Computed values

With hybrid DFT (HSE06), we obtain for an O vacancy with added H near the interface of amorphous HfO2 on amorphous InGa3Zn2O8 (1.0 Å into the amorphous HfO2 from interface 1) (remark: one site in one model; one charge is only metastable; the passivant doesn't stay bonded at the defect; includes a wider rearrangement of the stack; this method missed its lab check) a (+3/+1) charge transition level above the a-InGa₃Zn₂O₈ VBM of 3.48 eV.
With HSE06 on r²SCAN geometries, we obtain for an In atom (bonded to 5 O and 1 H; to 5 O without the defect; 2.10 Å from the defect) at interstitial H (charge -1; as H on metal; nearest metals Zn at 1.6 Å, In at 2.1 Å, In at 3.1 Å, In at 3.6 Å and Zn at 3.6 Å) in amorphous In-Zn-O with In:Zn = 2:1 (remark: such values missed their lab check, which had only other elements; a learned potential made the glass; usually not the lowest form at this charge) a C_Q(¹¹⁵In) of -216 MHz.
Calculations on the reaction Ru(dmbd)(CO)2* + H2 → RuH(CO)2(dmbd·H)* (and then RuC8H12O2 leaves to the gas) on amorphous TiO2 with 4.1 OH per nm², carrying the product of Ru(dmbd)(CO)3 → Ru(dmbd)(CO)2* + CO (1.46 nm² cell, gas at 10 Pa) with transition-state theory on rev-vdW-DF2//r²SCAN+rVV10 (remark: not checked against measurements; a lower path may exist; an upper limit; one patch of a glass that a learned potential made; the saddle may be that of another motion) yield a lg(r_net / s⁻¹) per site, competing pathways excluded, T = 150 °C of -2.1, a lg(r_net / s⁻¹) per site, competing pathways excluded, T = 250 °C of -0.6, a lg(r_net / s⁻¹) per site, competing pathways excluded, T = 350 °C of 0.4 and a lg(r_net / s⁻¹) per site, competing pathways excluded, T = 450 °C of 1.1.
With RPBE on rescaled r²SCAN geometries, we obtain for a free-standing 0.74 nm diameter [010] nanowire of IrSi (Pnma) (10 atoms per repeat, as Ir5Si5) (remark: not checked against measurements) a formation energy per atom relative to the parent bulk crystal at 0 K of 1.050 eV/atom and an excess energy per unit nominal surface area at 0 K of 2.17 J/m2.
Calculations on the reaction cyclo[CH(Si)CHCHCHCH]* → (Cp)* + Si* on Si/Ti-terminated C54-TiSi2(131) (axes a < b < c) with r²SCAN+rVV10//rev-vdW-DF2 (remark: the same calculation in rev-vdW-DF2 missed its lab check; the saddle is mainly another motion than the bond's breaking) yield a barrier height from the adsorbed reactant to the transition state of 0.14 eV.
Calculations on ordered Sc-for-Al substitution (1 per 4 Al sites) in aluminium nitride (AlN) (P6₃mc) (wurtzite, charge-neutral Al₃ScN₄ supercell, space group P3m1, Sc occupying entire (0001) planes, uniaxial tension along [0001], other stress components relaxed) with DFT (r2SCAN) yield a true tensile stress at 1% strain of 2.62 GPa, a true tensile stress at 2.5% strain of 6.84 GPa, a true tensile stress at 5% strain of 14.1 GPa, a true tensile stress at 7.5% strain of 21.3 GPa, a true tensile stress at 10% strain of 27.7 GPa and a true tensile stress at 12.5% strain of 32.6 GPa.
With DFT (PBEsol), we obtain for cleavage along a (0001) plane doped with Se at Co sites in cobalt metal (Co) (P6₃/mmc) (selenium sheet concentration 4.78/nm², equivalent to 1 in every 4 primitive planar cells, neutral supercell, split at an interlayer distance of 1.98 Å) a maximum local magnetic moment at a rigid opening of 2.2 Å of 1.77 μB and a maximum atomic moment m_max in the large-separation limit of rigid cleavage of 1.77 μB.
With ωB97M-V//ωB97X-D3(BJ), we obtain for gaseous IrF3(OH)⁻ (triplet, anion of: trifluoro(hydroxo)iridium) (remark: the singlet is spin-contaminated, so the true gap is probably about twice this) a singlet–triplet electronic energy gap (ES − ET) of 0.35 eV.